Simulation summary

ordered Hf0.5Zr0.5O2 in Pc, Hf vacancy (V_Hf), polar orthorhombic phase, Hf and Zr in alternate (001) planes, charge -1, spin 1/2, about C1 symmetry, nucleus: Zr with 7 O at 2.05 to 2.33 Å, 4.18 Å from the atom with the most spin / DD-PBE0 on HSE06 geometries (remark: the state is in doubt) / quadrupole coupling eQVzz/h of ⁹¹Zr: -26.0 MHz / net spin on the atom (in its Voronoi cell): 0.000 electrons
a-InGaZnO4 (low density, 5.53 g/cc), O atom (neighbours Ga at 1.88 Å (which has 4 O), Zn at 1.89 Å (3 O), Zn at 2.07 Å (5 O); 2.48 Å from the defect) with the most spin in its sphere at interstitial H (charge 0; as H on metal; nearest metals Zn at 1.7 Å, Zn at 1.8 Å, Ga at 3.1 Å, Zn at 3.4 Å and Ga at 3.6 Å) / HSE06 on r2SCAN geometries (remark: a learned potential made the glass; the structure isn't a minimum in HSE06; this form is never the stable one in HSE06) / net s spin on the atom (in its PAW sphere): 0.006 electrons / net p spin on the atom (in its PAW sphere): 0.262 electrons
W(110)/a-HfO2/W(110), Hf atom (bonded to 4 O at 2.00 to 2.04 Å and 1 W at 3.18 Å; 2.5 Å into the amorphous HfO2 from the electrode's outer plane) in a stack / r2SCAN ΔSCF (remark: atoms' shifts narrowly missed their lab check; one small model of the interface; the stack has a lower, rebuilt form; a final state screened by an electron from the metal, up to 1 eV under the poorly screened one; the shift's zero is unsure by a few tenths of an eV; the frozen core made Hf's shifts 21% too large in test molecules) / core-level Hf 4f binding-energy shift (relative to the mean line 3 to 5.5 Å from the metal in the amorphous HfO2): -0.92 eV
reaction GeHBr3⁺(g) → GeHBr2(g) + Br⁺(g) / ωB97M-V//ωB97X-D3(BJ) (remark: not checked against measurements) / dissociation energy at 0 K: 4.70 eV
bond-breaking step that turns adsorbed CH3CCH into adsorbed CH3CC plus hydrogen adatom on Al/Sc-terminated Al3Sc(111) / optB88-vdW//rev-vdW-DF2 (remark: not checked against measurements) / reaction energy (each species adsorbed separately): 0.31 eV
amorphous In-Ga oxide (In:Ga = 2:1), In atom (bonded to 5 O; to 6 O without the defect; 3.67 Å from the defect) at an O vacancy (charge +2; the missing O was bonded to 1 In and 2 Ga; nearest metals Ga at 2.1 Å, In at 2.4 Å, Ga at 2.6 Å, In at 3.3 Å and In at 3.3 Å) / r2SCAN (remark: not checked against measurements; a learned potential made the glass; without the cell's charged background, about 0.2 eV higher per unit of positive charge; with the core hole its sign may differ) / initial-state In 1s binding-energy shift (relative to its element's mean in the defect-free film): -0.09 eV / initial-state In 1s binding-energy shift (relative to the same atom without the defect): 0.04 eV
clean (110) facet of Mo, reaction MoOCl4 → MoOCl4* (between the inhibitors) at a full inhibitor layer of butanethiol (bound by BuSH → C4H9S* + ½ H2; 5.9 per nm²), 1.54 nm² cell / rev-vdW-DF2//r2SCAN+rVV10 (remark: not checked against measurements; the inhibitors move aside, over an unknown barrier; the top may be a constrained point on the way into the layer) / transition-state energy (relative to the separated reactants): 0.73 eV
polar Pca2₁ phase of HfO2 with 3.12 cat.% In and 3.12 cat.% Nb, stress-free, one quasi-random Hf30InNbO64 cell, uniform polarization reversal through the tetragonal structure / r2SCAN+rVV10 (remark: not checked against measurements) / switching barrier: 79.0 meV per formula unit / energy of the reversed state relative to the start, with the dopants left in place: -0.7 meV per formula unit / spontaneous polarization (half the charge switched along c): 53.8 μC/cm²
Ba interstitial in carbon-doped oxide (SiCOH) with CH3:Si = 2:3, mean over cells' lowest sites / r2SCAN (remark: not checked against measurements; the glass is a bond-switching model) / transition level above valence band (+2/0): 4.05 eV
a-InZnO (In:Zn = 1:1), In atom (neighbours O at 2.14, 2.17, 2.19, 2.19, 2.20 and 2.32 Å; nearest metal Zn at 3.10 Å; 4.38 Å from the defect) at interstitial H (charge 0; as H on metal; nearest metals Zn at 1.7 Å, Zn at 1.9 Å, Zn at 2.5 Å, Zn at 3.1 Å and Zn at 3.1 Å) / LAK on r2SCAN geometries (remark: a learned potential made the glass; the structure isn't a minimum in HSE06; the isotropic part lacks core polarization; this form is never the stable one in HSE06) / isotropic ¹¹⁵In hyperfine coupling: -23.9 MHz / principal ¹¹⁵In hyperfine value (smallest in size): -22.1 MHz / principal ¹¹⁵In hyperfine value (middle in size): -24.7 MHz / principal ¹¹⁵In hyperfine value (largest in size): -25.1 MHz
interstitial F in amorphous In-Ga-Zn oxide (In:Ga:Zn = 2:3:1), at a site where it rests at charge -1 as a fluoride ion, with F bonded to Zn at 2.14 Å, In at 2.20 Å, In at 2.29 Å, Fermi level at the conduction band minimum, against ½F2 / r2SCAN (remark: a learned potential made the glass; not checked against measurements; one site in one model) / formation energy (charge -1): -3.45 eV
bilayer of α-In2Se3-type Ga2S3 (fourfold side down) on α-In2Se3-type Ga2S3 (fourfold side up) midway between AcBbA BaAcB and AcBbA CbBaC stacking, sites lettered from the bottom, anions in capitals / r2SCAN+rVV10 (remark: not checked against measurements) / energy relative to AcBbA BaAcB stacking: 14.98 meV per unit cell / interlayer spacing between the facing atomic planes: 3.310 Å
hydroxylated monoclinic ZrO2(-111) surface (4.5 bridging OH/nm²), Cl atom (in Cl2HSi; bonded to Si) of reacted SiHCl3 (split into Cl2HSi (on O and Zr) and Cl (on Zr)), coverage 0.75 per nm² / r2SCAN on r2SCAN+rVV10 geometries (remark: other products may be lower) / Bader charge of Cl (ground state): -0.76 e / Bader charge of Cl (with the core hole, counting its charge): 0.02 e / adsorbate's gain of Bader electrons with the core hole (which overstates the charge transfer): 0.18
FCC Au grain boundary (Σ17, symmetric tilt, rotation axis [001], boundary plane (410)) / r2SCAN / radius of the largest interstitial hole, to the nearest nucleus: 2.32 Å
SiCl3CH2CHCH2 adsorbed at the (011) face of PtSi with Si termination (axis convention b < a < c) / optB88-vdW//rev-vdW-DF2 (remark: the same calculation in rev-vdW-DF2 missed its lab check) / adsorption energy (negative if bound): -1.84 eV / formation energy (against CH4(g), SiH4(g), HCl(g) and H2(g)): -1.53 eV
acetic acid adsorbed on W(110), with half a layer of O in threefold hollows (2×1), coverage 0.88 per nm², intact / rev-vdW-DF2 / shortest bond from adsorbate O to surface W: 2.19 Å